DFT results

At the r2SCAN+rVV10 shifted to the HSE06 gap level, KCdP [P4/nmm] shows a theoretical offset of the absorption onset above the band gap of 0.07 eV, an energy at which direct absorption first reaches 10 per micrometre of 2.55 eV, a direct absorption coefficient at 589 nm of 5.4 per μm and an ideal solar cell efficiency for a 0.5 μm thick absorber with direct absorption only of 30.1 %.
According to r2SCAN shifted to the HSE06 gap, Li2AgSiF8 [Cmmm, #65] has a theoretical offset of the absorption onset above the band gap of 0.03 eV, an energy at which direct absorption first reaches 10 per micrometre of 3.08 eV, a direct absorption coefficient at 589 nm of 0.00 per μm and an ideal solar cell efficiency for a 0.5 μm thick absorber with direct absorption only of 2.0 %.
At the r2SCAN shifted to the HSE06 gap level, YbMg2RuH8 [P-3m1, #164] shows a theoretical offset of the absorption onset above the band gap of 0.25 eV, an energy at which direct absorption first reaches 10 per micrometre of 2.25 eV, a direct absorption coefficient at 589 nm of 0.00 per μm and an ideal solar cell efficiency for a 0.5 μm thick absorber with direct absorption only of 16.2 %.
At the r2SCAN+rVV10 shifted to the HSE06 gap level, MoTe3 [P21/c, #14] shows a theoretical offset of the absorption onset above the band gap of 0.03 eV, an energy at which direct absorption first reaches 10 per micrometre of 0.87 eV, a direct absorption coefficient at 589 nm of 34 per μm and an ideal solar cell efficiency for a 0.5 μm thick absorber with direct absorption only of 13.5 %.
At the r2SCAN+rVV10 shifted to the HSE06 gap level, P2Se [Cm, #8] shows a theoretical offset of the absorption onset above the band gap of 0.81 eV, an energy at which direct absorption first reaches 10 per micrometre of 2.65 eV, a direct absorption coefficient at 589 nm of 1.4 per μm and an ideal solar cell efficiency for a 0.5 μm thick absorber with direct absorption only of 12.3 %.
At the r2SCAN shifted to the HSE06 gap level, CuAu2F6 [C2/c] shows a theoretical offset of the absorption onset above the band gap of 0.11 eV, an energy at which direct absorption first reaches 10 per micrometre of 2.58 eV, a direct absorption coefficient at 589 nm of 0.00 per μm and an ideal solar cell efficiency for a 0.5 μm thick absorber with direct absorption only of 11.0 %.
At the r2SCAN+U shifted to the HSE06 gap level, Eu2Mn(BO3)2 [C2/m, #12] shows a theoretical offset of the absorption onset above the band gap of 0.18 eV, an energy at which direct absorption first reaches 10 per micrometre of 3.11 eV, a direct absorption coefficient at 589 nm of 0.00 per μm and an ideal solar cell efficiency for a 0.5 μm thick absorber with direct absorption only of 13.5 %.
At the r2SCAN shifted to the HSE06 gap level, Rb3NiO2 [P41212] shows a theoretical offset of the absorption onset above the band gap of 1.01 eV, an energy at which direct absorption first reaches 10 per micrometre of 4.26 eV, a direct absorption coefficient at 589 nm of 0.00 per μm and an ideal solar cell efficiency for a 0.5 μm thick absorber with direct absorption only of 1.9 %.